Simulation summary

Q: What does rigid-ion Morse (force field) give for rhombohedral Sn2GeSiO8 (R3m) (remark: without LO-TO splitting)?
A: The maximum zone-center phonon frequency (no LO-TO splitting) is 1038 1/cm.

Q: What does SCAN give for hexagonal ordered W0.5Mo0.5Te2 (P-6m2) ((0001) in-plane biaxial strain of +3%)?
A: The hole effective mass (harmonic mean over directions) is 1.098 m0.

Task: estimate the PBEsol result for rhombohedral BiBPAs (R3m).
Answer: enthalpy of formation 0.32 eV atom⁻¹

Q: What does r2SCAN give for GeSi3C3Sn (Cm) (+0.5% biaxial strain in the (100) plane)?
A: The first-shell Ge bond distance (max.) is 2.499 Å and the out-of-plane strain normal to (100) is -0.135 %.

Task: estimate the MS2 result for trigonal AgPd2AuSn2 (P3m1).
Answer: DOS near EF (about ±0.2 eV) 0.298 states/eV per atom

Task: estimate the AM05 result for orthorhombic HfZrSi2O8 (C222).
Answer: calculated E_gap 3.50 eV

Q: What does HSE06@PBE give for monoclinic Mg2Cd2Se3Te (Cm)?
A: The calculated Eg (direct) is 1.741 eV.

Task: estimate the PBE result for tetragonal ordered PbS0.2Se0.8 (I4/mmm) ((110) in-plane biaxial strain of -2.25%).
Answer: ΔE vs. the undeformed cell 13.29 meV/atom and average in-plane stress (tensile positive) -3.383 GPa

Task: estimate the revTPSS result for rutile VO2 ((001) in-plane biaxial strain of -1.2%).
Answer: magnetization M 0.33 μB/atom

Q: What does LDA give for a sheet of TiSnSe4?
A: The work function is 5.99 eV.

Task: estimate the revPBE+D3(BJ) result for monoclinic Sb2AsPO10 (C2) (-1.5% [001] uniaxial strain).
Answer: hole effective mass (harmonic mean over directions) 2.677 m0

Task: estimate the GFN1-xTB (tight binding) result for tetragonal Ga3P2As (I-4m2).
Answer: G_Hill 35.22 GPa, aggregate Young's modulus Y (VRH) 89.49 GPa, c11 118.0 GPa, c12 28.87 GPa, c13 48.19 GPa and c33 98.40 GPa

Q: What does rev-vdW-DF2 give for orthorhombic BN (Fmm2)?
A: The hole effective mass (harmonic mean over directions) is 0.932 m0.

Task: estimate the PBEsol result for tetragonal TiTaRuAl (P4mm).
Answer: DOS near EF (about ±0.2 eV) 1.115 states/eV per atom, average vF 2.501 10⁵ m/s, G_Hill 67.18 GPa, aggregate Young's modulus Y (VRH) 176.8 GPa, c11 318.4 GPa and c12 93.19 GPa

Task: estimate the PBEsol result for MgCuO2 (P3m1) (remark: doubtful).
Answer: DOS near EF (about ±0.2 eV) 0.602 states/eV per atom and maximum site-projected spin moment 0.416 μB

Q: What does PBE give for orthorhombic MnSiO4 (Cmmm) ((001) in-plane biaxial strain of -0.5%)?
A: The first-shell Mn bond distance (max.) is 1.928 Å and the out-of-plane strain normal to (001) is 0.304 %.

Task: estimate the SevenNet-l3i5+D3(BJ) (machine-learned potential) result for trigonal Sn3S5Se (P3m1).
Answer: G_Hill 18.86 GPa, aggregate Young's modulus Y (VRH) 48.04 GPa, c11 110.0 GPa, c12 41.90 GPa, c13 15.04 GPa and c33 29.99 GPa

Q: What does PET-OMat-S (machine-learned potential) give for tetragonal IrCuAl4 (P4/mmm)?
A: The c44 is 44.84 GPa, the ν_VRH is 0.319, the longitudinal wave velocity of the polycrystalline aggregate is 5.487 km/s, the polycrystalline transverse sound velocity is 2.831 km/s and the Debye temperature from elastic wave velocities is 367.1 K.

Task: estimate the r2SCAN result for a free-standing 2D crystal of WMoSeTe3 (remark: doubtful).
Answer: ionisation energy 4.88 eV

Q: What does PBEsol give for tetragonal ScNbO4 (P-4m2) (lattice fixed to that of YNbO4)?
A: The minimum optical phonon frequency ω_min at the Γ point (imaginary modes negative) is -156.4 1/cm.

Task: estimate the revPBE result for tetragonal Fe2CoZn (P4/mmm).
Answer: magnetization M 1.66 μB/atom

Task: estimate the PBE result for tetragonal Cr2HfCN2 (I4/mmm) (remark: not the ground state).
Answer: DOS near EF (about ±0.2 eV) 0.575 states/eV per atom, spin polarization near the Fermi level 63.79 % and maximum site-projected spin moment 2.555 μB

Q: What does PBE give for monoclinic ordered In0.5Ga1.5O3 (Cm) (+2.25% [010] uniaxial strain)?
A: The first-shell O bond distance (max.) is 2.240 Å and the avg. transverse strain εT is -0.664 %.

Task: estimate the PBE result for orthorhombic ordered Si0.5Sn0.5 (Imm2) ((001) in-plane biaxial strain of +1.2%).
Answer: ΔE vs. the undeformed cell 2.326 meV/atom and average in-plane stress (tensile positive) 1.110 GPa